First-principles data

compound & space group & system & functional & result \\
\hline
InAgI$_4$ & P$\bar{3}$m1 & - & PBE+D3(BJ) & near-Fermi-level density of states (DOS, window half-width ≈ 0.4 eV) 0.769 states/eV per atom \\
Fe$_2$BaTe$_3$ & Cmcm & - & AM05 & near-Fermi-level density of states (DOS, window half-width ≈ 0.4 eV) 0.878 states/eV per atom; spin polarisation in the vicinity of the Fermi level -12.92 %; highest spin moment of any atom 2.234 μB \\
Ni$_5$Pd$_3$Si$_8$ & Pm & biaxially strained by -1.5% in the (010) plane & PW91 & near-Fermi-level density of states (DOS, window half-width ≈ 0.4 eV) 0.289 states/eV per atom \\
W2Al5N7 & P-6m2 & on the lattice of W2Mo5N7 & SCAN & near-Fermi-level density of states (DOS, window half-width ≈ 0.4 eV) 0.094 states/eV per atom \\
ordered LaNi$_4$Al$_{0.5}$Ga$_{0.5}$ & P$\bar{6}$m2 & - & DFT-r2SCAN & near-Fermi-level density of states (DOS, window half-width ≈ 0.4 eV) 0.639 states/eV per atom \\
HfTa$_2$N$_3$ & P$\bar{6}$m2 & fixed Ta$_2$NbN$_3$ cell & DFT-PBEsol & near-Fermi-level density of states (DOS, window half-width ≈ 0.4 eV) 0.317 states/eV per atom \\
Ni$_2$CoMn & Pmmm & -2.4% uniaxial strain parallel to [100] & WC & near-Fermi-level density of states (DOS, window half-width ≈ 0.4 eV) 1.247 states/eV per atom; highest spin moment of any atom 2.702 μB \\
ordered NiGe$_{0.25}$Si$_{0.75}$ & P2$_1$ & at 10 GPa & DFT-PBE & near-Fermi-level density of states (DOS, window half-width ≈ 0.4 eV) 0.375 states/eV per atom \\